AM05 predicts that LiRuBr4 [I-4] (remark: doubtful) has a hole eff. mass (directional harmonic avg.) of 2.490 m_0. TASK predicts that HgAg$_{2}$SiS$_{4}$ [Pmn2$_{1}$] has a hole eff. mass (directional harmonic avg.) of 0.906 m_0. TPSS predicts that Al$_{2}$GaBN$_{4}$ [P3m1] has a hole eff. mass (directional harmonic avg.) of 0.734 m_0. N12 gives AuLiPbTe₂ [P2/c] a hole eff. mass (directional harmonic avg.) of 0.450 m_0. rVV10 gives ordered SbTeI$_{0.75}$Cl$_{0.25}$ [Cm] a hole eff. mass (directional harmonic avg.) of 0.362 m_0, a polycrystalline shear modulus in the Voigt-Reuss-Hill approximation of 10.99 GPa, a Hill Young's modulus E$_{H}$ of 28.38 GPa and a Poisson's ratio (Voigt–Reuss–Hill average) of 0.291. WC predicts that IrCaRbH$_{6}$ [F$\bar{4}$3m] (remark: doubtful) has a hole eff. mass (directional harmonic avg.) of 8.339 m_0. MS2 gives HfSnO$_{3}$ [P2$_{1}$/m] a hole eff. mass (directional harmonic avg.) of 1.008 m_0. mBEEF predicts that ordered Rb$_{0.5}$K$_{0.5}$TlCl$_{2}$ [P2/m] (remark: doubtful) has a hole eff. mass (directional harmonic avg.) of 2.181 m_0. DFT-PBEsol gives LiAgHgSiSe3Te [P1] a hole eff. mass (directional harmonic avg.) of 0.764 m_0, a polycrystalline shear modulus in the Voigt-Reuss-Hill approximation of 14.49 GPa, a Hill Young's modulus E$_{H}$ of 38.76 GPa, a max. Γ phonon freq. (computed cell) of 410.1 cm⁻¹, a ΔH$_{mix}$ relative to Ag$_{2}$HgSiSe$_{3}$Te (Cm) and Li$_{2}$HgSiSe$_{3}$Te (Cm) of -2.844 meV per atom and a Poisson's ratio (Voigt–Reuss–Hill average) of 0.337. DFT (r2SCAN) gives ZrCu$_{2}$Cl$_{6}$ [R$\bar{3}$] (remark: doubtful) a hole eff. mass (directional harmonic avg.) of 2.382 m_0. optB88-vdW predicts that AgAl₂CuTe₄ [I-42m] has a hole eff. mass (directional harmonic avg.) of 0.198 m_0. AM05 predicts that ScLi$_{2}$BO$_{4}$ [I$\bar{4}$] (remark: doubtful) has a hole eff. mass (directional harmonic avg.) of 3.532 m_0.